{"compound": "Al2 Cu2 S3 Te1", "space_group": "C2", "system": "under biaxial strain of +1.5% in the (100) plane", "method": "LDA", "calculated band gap [eV]": 1.26}
{"compound": "Ga3P2As", "space_group": "C222", "method": "r2SCAN+D3(BJ)-ATM", "calculated band gap [eV]": 1.67}
{"compound": "Au2 Br1 Na3", "space_group": "P4/mmm", "method": "HSE12", "calculated band gap [eV]": 0.00}
{"compound": "Ag1 O2 Y1", "space_group": "P2/m", "method": "rev-vdW-DF2", "calculated band gap [eV]": 1.32}
{"compound": "Ge1 Mo1 N4 Na2", "space_group": "I-4", "system": "+1.6% [001] uniaxial strain", "method": "optB88-vdW", "calculated band gap [eV]": 1.61}
{"compound": "Pb3 S4 Sn1", "space_group": "R-3m", "method": "r2SCAN", "calculated band gap [eV]": 0.36}
{"compound": "RbAlO2 (rubidium aluminate)", "space_group": "I-42d", "method": "GW (G0W0 from HSE06)", "calculated band gap [eV]": 6.93}
{"compound": "Cs2Cd3Zr2S8", "space_group": "P-1", "method": "r2SCAN", "calculated band gap [eV]": 2.81}
{"compound": "Ga1 O2 Se1 Y1", "space_group": "P4mm", "method": "GW (G0W0 from HSE06)", "calculated band gap [eV]": 3.24}
{"compound": "Cs1 Ge2 K1 Pd1", "space_group": "P-6m2", "system": "under biaxial strain of +2% in the (10-10) plane", "method": "r2SCAN", "calculated band gap [eV]": 0.53}
{"compound": "YSc6AlN8", "space_group": "Cmmm", "method": "HSE06", "calculated band gap [eV]": 1.11}
{"compound": "As1 Cl3 F1 Rb1", "space_group": "P1", "system": "biaxially strained by -4.5% in the (001) plane, cell otherwise fixed", "method": "WC", "calculated band gap [eV]": 3.42}
{"compound": "TiMoRu", "space_group": "P4/nmm", "method": "HSE06", "calculated band gap [eV]": 0.00}
{"compound": "O1 Pd1 Rb2 Se1", "space_group": "Imm2", "method": "RS-DDH", "calculated band gap [eV]": 2.64}
{"compound": "Au2 Ge1 Hg1 Te4", "space_group": "I-42m", "system": "lattice fixed to that of Au2HgSiTe4", "method": "AM05", "calculated band gap [eV]": 0.00}
{"compound": "Cu1 Hf1 Sc2", "space_group": "P4/mmm", "system": "+1% uniaxial deformation along [001], cell otherwise fixed", "method": "HSE12s+SOC", "calculated band gap [eV]": 0.00}
{"compound": "Hf2 N6 Ti3 Zr1", "space_group": "P-3m1", "method": "HSE06", "calculated band gap [eV]": 0.00}
{"compound": "Rh2 Si1 Zn1", "space_group": "P4/mmm", "system": "lattice fixed to that of Rh2ZnAl", "method": "r2SCAN", "calculated band gap [eV]": 0.00}
{"compound": "ZnMoO4", "space_group": "P21/c", "method": "HSE06", "calculated band gap [eV]": 5.97, "experimental value": "ZnMoO4 (wolframite, P2/c): band gap 3.22 eV"}
{"compound": "Al1 Au1 Zr1", "space_group": "P-6m2", "method": "WC", "calculated band gap [eV]": 0.00}
{"compound": "AlBNP", "space_group": "Pmc21", "system": "+3% biaxial strain in the (100) plane, other dimensions held", "method": "WC", "calculated band gap [eV]": 0.78}
{"compound": "half-Heusler ZrCoBi", "method": "HSE06", "calculated band gap [eV]": 1.31}
{"compound": "Ge3Si7", "space_group": "R3m", "method": "AM05", "calculated band gap [eV]": 0.41, "experimental value": "Si0.70Ge0.30 (alloy, amorphous): optical gap 1.5 eV (film, hydrogenated (a-Si1-xGex:H))"}
{"compound": "Mo1 Se4 Ti1", "space_group": "P-6m2", "method": "rVV10", "calculated band gap [eV]": 0.00}
{"compound": "4H-zinc(II) sulfide", "system": "2.5 GPa", "method": "r2SCAN", "calculated band gap [eV]": 2.90, "experimental value": "ZnS (4H, P63mc) at ambient pressure: band gap 3.85 eV"}
{"compound": "Cd1 Mg2", "space_group": "C2/c", "system": "lattice fixed to that of Mg2Rh", "method": "HISS", "calculated band gap [eV]": 0.00}
{"compound": "Al1 Ga2 In1 Sb4", "space_group": "Amm2", "system": "under biaxial strain of -3% in the (100) plane", "method": "HSE06", "calculated band gap [eV]": 0.66}
{"compound": "Bi1 S3 Sc1", "space_group": "P21/m", "method": "PBE0", "calculated band gap [eV]": 2.60}
{"compound": "Cd5 Hg1 S5 Se1", "space_group": "P3m1", "method": "vdW-DF3-opt1", "remark": "doubtful: the gap is so narrow that the bands may be crossed or inverted", "calculated band gap [eV]": 0.07}
{"compound": "Mg2 Na1 P2 Rb1", "space_group": "P4mm", "system": "lattice fixed to that of KNaMg2P2", "method": "HSE06", "calculated band gap [eV]": 2.18}
{"compound": "Cd1 Na2 Te4 Th1", "space_group": "P2/m", "method": "HSE06", "calculated band gap [eV]": 1.53}
{"compound": "YTiCu", "space_group": "P4/nmm", "system": "on the lattice of YScCu", "method": "PBEsol", "calculated band gap [eV]": 0.00}